Q: What does r²SCAN with HSE06 band edges give for RhSn2 on InGaP2(001) (remark: this method failed its lab check)?
A: The n-SBH is 1.07 eV and the p-SBH is 0.67 eV.

Task: estimate the HSE06 hybrid DFT result for oxygen in an interstitial site at the sevenfold interface of a CoSi₂(001) film on Si(001) (1.69×10¹⁴ per cm²) (remark: another sort of site lies lower; a lone dopant may differ; an idealized interface; the same calculation in r2SCAN failed its lab check).
Answer: n-type Schottky barrier height 0.72 eV and p-type SBH 0.43 eV

Task: estimate the r²SCAN+rVV10 result for Cmcm LaRh(111) on R3m GeTe(11-20) (remark: this method failed a lab check: work of separation).
Answer: interface separation energy 2.19 J/m²

Q: What does r2SCAN meta-GGA give for an interstitial Cu atom at the GaAs-on-Ge(110) interface (1.46×10¹⁴ per cm²) (remark: another sort of site lies lower)?
A: The energy of an interstitial in bulk Ge relative to the main interface site is 0.02 eV, the energy of the substitutional solute deep inside the Ge region, relative to the primary interface site is -0.46 eV, the total energy with the impurity replacing Ge in the first atomic layer of Ge minus that with it at the main interface site is -0.58 eV, the interstitial site energy at the interface, referenced to the main interface site is 0.00 eV and the ΔE (main interface site → interstitial site in bulk GaAs) is 0.22 eV.